{"formula": "Mo", "sg": "Im-3m", "case": "randomly distributed substitutional Mn on Mo sites, 12.0 per 100 host sites, ferromagnetic initial configuration", "xc": "r2SCAN on PBEsol geometries", "remark": "from only two cells; some moments ended antiparallel, which may not be the lowest order; this functional tends to overestimate metals' moments", "average magnitude of the atomic magnetic moments [μ_B]": 0.46, "maximum absolute atomic magnetic moment [μ_B]": 3.15}
{"formula": "Ni3Si", "sg": "Pm-3m", "case": "randomly distributed substitutional Ni on Si sites, 5.8 per 100 lattice sites, i.e. 23% of the Si sublattice, ferromagnetic initialization", "xc": "PBEsol", "average magnitude of the atomic magnetic moments [μ_B]": 0.15, "maximum absolute atomic magnetic moment [μ_B]": 0.56}
{"formula": "CoSi", "sg": "P213", "case": "randomly distributed substitutional B on Si sites, 3.1 per 100 lattice sites, i.e. 6% of the Si sublattice, ferromagnetic initialization", "xc": "r2SCAN on PBEsol geometries", "remark": "this functional tends to overestimate metals' moments", "average magnitude of the atomic magnetic moments [μ_B]": 0.06, "maximum absolute atomic magnetic moment [μ_B]": 0.76}
{"formula": "ScSi", "sg": "Cmcm", "case": "randomly distributed Si vacancies, 6.2 per 100 lattice sites, i.e. 12% of the Si sublattice, ferromagnetic initialization", "xc": "LDA on PBEsol geometries", "remark": "from only two cells; relaxed without spin", "average magnitude of the atomic magnetic moments [μ_B]": 0.00, "maximum absolute atomic magnetic moment [μ_B]": 0.00}